Simulation summary

CrPtF6 in P-1, no. 2, spins alternating (100) planes
functional: SOGGA
remark: doubtful: it includes the strain energy of another functional's geometry
energy relative to the ferromagnetic start: 167.9 meV per Cr atom

PdCrSe4 in P2/m, no. 10, spins alternating (100) planes
functional: r2SCAN+rVV10
remark: doubtful: it includes the strain energy of another functional's geometry
energy relative to the ferromagnetic start: 14.33 meV per Cr atom

Cs2CrClBr5 in I4mm, no. 107, spins alternating (110) planes
functional: r2SCAN+SOC
remark: doubtful: it includes the strain energy of another functional's geometry
energy relative to the ferromagnetic start: 19.30 meV per Cr atom

CrZn3Se4 in P-43m, no. 215, spins alternating (001) planes
functional: DFT-r2SCAN
remark: doubtful: it includes the strain energy of another functional's geometry
energy relative to the ferromagnetic start: 29.54 meV per Cr atom

RaCrS2 in P4/nmm, no. 129, no spin
functional: SCAN
remark: doubtful: it includes the strain energy of another functional's geometry
energy relative to the ferromagnetic start: 2303 meV per Cr atom

Sr2CrNbO6 in C2/m, no. 12, spins alternating (110) planes
functional: DFT-r2SCAN
remark: doubtful: it includes the strain energy of another functional's geometry
energy relative to the ferromagnetic start: -17.28 meV per Cr atom

W2CrTe4Se2 in P3m1, no. 156, spins alternating (10-10) planes
functional: r2SCAN+rVV10
remark: doubtful: the cells may differ in a second way, such as a distortion that only some of them made, so their differences needn't come from the stated change
energy relative to the ferromagnetic start: -132.1 meV per Cr atom

La3Cr2N6 in I4/mmm, no. 139, spins alternating (100) planes
functional: AM05
remark: doubtful: it includes the strain energy of another functional's geometry
energy relative to the ferromagnetic start: -10.72 meV per Cr atom

LaCrCl2F4 in I4/mmm, no spin
functional: PBEsol+U
remark: doubtful: it includes the strain energy of another functional's geometry
energy relative to the ferromagnetic start: 3307 meV per Cr atom

Hf3Cr2In3 in Immm, no. 71, spins alternating (110) planes
functional: DFT-r2SCAN
remark: doubtful: it includes the strain energy of another functional's geometry
energy relative to the ferromagnetic start: 4.66 meV per Cr atom

CrCdO6I in P-31c, no. 163, spins alternating (0001) planes
functional: DFT-HSE06
remark: doubtful: it includes the strain energy of another functional's geometry
energy relative to the ferromagnetic start: -0.20 meV per Cr atom

Cs2LiCrH6 in P-3m1, no. 164, spins alternating (10-10) planes
functional: revTPSS
remark: doubtful: it includes the strain energy of another functional's geometry
energy relative to the ferromagnetic start: -3.57 meV per Cr atom

CrHfF6 in I4/mmm, no. 139, spins alternating (110) planes
functional: DFT-HSE06
remark: doubtful: it includes the strain energy of another functional's geometry
energy relative to the ferromagnetic start: -4.35 meV per Cr atom

Cr2Ga2SeS5 in Cm, no spin
functional: rev-vdW-DF2
energy relative to the ferromagnetic start: 843.3 meV per Cr atom

CsK2Cr3Te6 in C2/m, no. 12, spins alternating (001) planes
functional: DFT-HSE06
remark: doubtful: it includes the strain energy of another functional's geometry
energy relative to the ferromagnetic start: -6.01 meV per Cr atom

CrPt9Ag2 in P4/mmm, no. 123, spins alternating (110) planes
functional: DFT-PBEsol
remark: doubtful
energy relative to the ferromagnetic start: -3.89 meV per Cr atom

CrPd2O6 in C2/m, no spin
functional: r2SCAN+rVV10
energy relative to the ferromagnetic start: 1161 meV per Cr atom

Rb2CrCl2Br2 in I4/mmm, no. 139, no spin
functional: DFT-PBEsol
remark: doubtful
energy relative to the ferromagnetic start: 1955 meV per Cr atom

BaCrF6 in R-3m, spins alternating (10-10) planes
functional: DFT (LDA)
remark: doubtful: it includes the strain energy of another functional's geometry
energy relative to the ferromagnetic start: 15.75 meV per Cr atom

NaCrHfTe4 in Cm, no. 8, spins alternating (001) planes
functional: r2SCAN+rVV10
remark: doubtful: it includes the strain energy of another functional's geometry
energy relative to the ferromagnetic start: -9.33 meV per Cr atom

Cr3Te2Se2 in C2/m, no. 12, no spin
functional: OFR2
remark: doubtful: it includes the strain energy of another functional's geometry
energy relative to the ferromagnetic start: 731.3 meV per Cr atom

RbCrI3 in C2/m, no. 12, no spin
functional: WC
remark: doubtful: it includes the strain energy of another functional's geometry
energy relative to the ferromagnetic start: 1659 meV per Cr atom